orthorhombic ordered Sc3.5In1.5N [Cmmm], temperature: 750; Boltzmann equation in the hybrid HSE06; HSE06 mean relative line width of the phonon modes at 750 K from the Peierls-Boltzmann equation 2.52 %; relative weight of the Wigner coherence term in κ_lat at 750 K (BTE with the HSE06 hybrid functional) 8.06 %